{"compound": "nickel monosilicide (NiSi)", "space_group": "Pnma", "system": "N at a vacancy of Ni near Ni on Si's site", "method": "r2SCAN + defect scattering theory", "remark": "not checked against measurements; another form has nearly the same energy", "Tr(Δρ0)/(3c) (c → 0) [μΩ cm per at.%]": 34.6, "a-axis residual resistivity per atomic percent in the dilute limit [μΩ cm per at.%]": 25.6, "dρ_0,b/dc (c → 0) [μΩ cm per at.%]": 32.4, "dilute-limit defect resistivity per at.% for current along c [μΩ cm per at.%]": 45.7}
{"compound": "CuAl", "space_group": "C2/m", "system": "Cu monovacancy adjacent to a F interstitial, V_Cu on Wyckoff 4i with nearest neighbor Al at 2.49 Å, β = 125°", "method": "RPBE + defect scattering theory", "remark": "not checked against measurements", "Tr(Δρ0)/(3c) (c → 0) [μΩ cm per at.%]": 11.0}
{"compound": "titanium disilicide (TiSi₂)", "space_group": "Fddd", "system": "S on Si's site near Si on Ti's site, axes labelled so that c > b > a", "method": "RPBE + defect scattering theory", "remark": "not checked against measurements", "Tr(Δρ0)/(3c) (c → 0) [μΩ cm per at.%]": 31.5}
{"compound": "cobalt disilicide (CoSi₂)", "space_group": "Fm3̄m", "system": "added Cu atom, on a Co site, having kicked out the Co atom", "method": "PBEsol + defect scattering theory", "remark": "not checked against measurements; less reliable, as a host atom has left its site", "Δρ0/c in the dilute limit [μΩ cm per at.%]": 10.1}
{"compound": "scandium trialuminide (Al₃Sc)", "space_group": "Pm3̄m", "system": "Sc monovacancy adjacent to a F interstitial", "method": "r2SCAN + defect scattering theory", "remark": "not checked against measurements", "Δρ0/c in the dilute limit [μΩ cm per at.%]": 22.2}
{"compound": "Al₅W", "space_group": "P6₃22", "system": "Al monovacancy adjacent to a C interstitial, Al vacancy on the 2d site", "method": "RPBE + defect scattering theory", "remark": "not checked against measurements; only the initial slope, as a whole at.% may add far less", "Tr(Δρ0)/(3c) (c → 0) [μΩ cm per at.%]": 51.2}
{"compound": "palladium monosilicide (PdSi)", "space_group": "Pnma", "system": "added Cl atom, on a Si site, having kicked out the Si atom", "method": "PBEsol + defect scattering theory", "remark": "not checked against measurements; less reliable, as a host atom has left its site", "Tr(Δρ0)/(3c) (c → 0) [μΩ cm per at.%]": 50.6}
{"compound": "titanium trialuminide (Al₃Ti)", "space_group": "I4/mmm", "system": "Al monovacancy adjacent to a N interstitial, vacant Al 2b site, D0_22 (TiAl3-type) lattice", "method": "RPBE + defect scattering theory", "remark": "not checked against measurements", "Tr(Δρ0)/(3c) (c → 0) [μΩ cm per at.%]": 16.0}